When a film, in (010) orientation, of AgLa2Si (~9 Å thick, indexed on the ordered crystal's axes) is calculated with vdW-DF3-opt1, the density of states within about 0.2 eV of the Fermi energy is 0.965 states/eV per atom.
When the GaAg8(110) surface (#139) (12.1 Å thick film) is calculated with PBEsol, the density of states within about 0.2 eV of the Fermi energy is 0.287 states/eV per atom.
We ran GAM on the Ag5Au(10-10) surface (#189) (17.1 Å thick film) (remark: doubtful) and found that its density of states within about 0.2 eV of the Fermi energy is 0.255 states/eV per atom.
We ran PBEsol on the CoFe2Mn(11-20) surface (#187) (6.1 Å thick film) (remark: doubtful) and found that its density of states within about 0.2 eV of the Fermi energy is 1.176 states/eV per atom, its spin polarization near EF is -5.65 % and its max. atomic spin moment ms is 2.672 μB.
We ran HSE06 on the RuTa(100) surface (#65) (12.2 Å thick film) and found that its density of states within about 0.2 eV of the Fermi energy is 0.655 states/eV per atom.
We ran LDA on the AlZn5Ag4(110) surface (#123) (7.9 Å thick film) and found that its density of states within about 0.2 eV of the Fermi energy is 0.325 states/eV per atom.
We ran r²SCAN on the Pd6Pt2V(100) surface (#69) (3.8 Å thick film) (remark: doubtful) and found that its density of states within about 0.2 eV of the Fermi energy is 0.874 states/eV per atom.
When CuGePSe (R3m) is calculated with PBEsol, the density of states within about 0.2 eV of the Fermi energy is 0.180 states/eV per atom and the mean Fermi speed is 4.160 10⁵ m/s.
When the Sn2In3PdCa3(10-10) surface (#189) (13.1 Å thick film) is calculated with rev-vdW-DF2 (remark: doubtful), the density of states within about 0.2 eV of the Fermi energy is 0.520 states/eV per atom.
When the Sn4Rh(110) surface (#142) (4.4 Å thick film) is calculated with r2SCAN+D3(BJ)-ATM, the density of states within about 0.2 eV of the Fermi energy is 0.435 states/eV per atom.
We ran rev-vdW-DF2 on a film, in (110) orientation, of SnPd (around 10 angstroms thick, outermost tin swapped out for germanium) and found that its density of states within about 0.2 eV of the Fermi energy is 0.370 states/eV per atom.
We ran rev-vdW-DF2 on the TiPo(10-10) surface (#194) (9.7 Å thick film) and found that its density of states within about 0.2 eV of the Fermi energy is 1.281 states/eV per atom.